hcp Zn (space group P63/mmc) | PBE | near-Fermi-level density of states (DOS, window half-width ≈ 0.2 eV) 0.280 states/eV per atom | mean magnitude of the group velocity on the Fermi surface 11.59 10⁵ m/s | direction-averaged Drude plasma frequency 9.375 eV | Drude plasma frequency for light polarized in the basal plane 8.553 eV | intraband plasma energy for polarisation parallel to the c axis 10.83 eV | (ρλ)_avg over directions 7.819 10⁻¹⁶ Ω m² [observed: plasma energy 10 eV]
monoclinic Sn3ZrO8 (space group No. 3) | PBE | average first-shell bond length around the Sn site 2.167 Å
tetragonal MnHfSr2O6 (space group No. 123), -1% strain applied along the [001] axis | PBEsol (remark: not the ground state; doubtful) | near-Fermi-level density of states (DOS, window half-width ≈ 0.2 eV) 0.209 states/eV per atom | spin polarization P close to the Fermi level 84.27 %
tetragonal NiKNaF4 (space group No. 107) | PBE+U | magnetic moment 0.29 μB per atom